Computed values

formula  space group  case  method  remark  lattice heat conductivity for 1 × 10¹⁷ defects per cubic centimetre at room temperature [W m⁻¹ K⁻¹]  lattice thermal conductivity at room temperature for a defect concentration of 1 × 10¹⁸ cm⁻³ [W m⁻¹ K⁻¹]  300 K lattice thermal conductivity at a defect density of 1E19 cm-3 [W m⁻¹ K⁻¹]  κ$_{latt}$(300 K) at a defect concentration of 1×10²⁰ cm⁻³ [W m⁻¹ K⁻¹]
3C-carborundum  F$\bar{4}$3m, no. 216  $\mathrm{P_{i}}$ defect, +5 charge state, excluding phonon scattering by free carriers  r2SCAN + T-matrix and Boltzmann transport  this method missed its lab check on dopants that give free carriers; the defect's scattering is probably a little low; may not be converged in the phonon mesh  504  494  426  261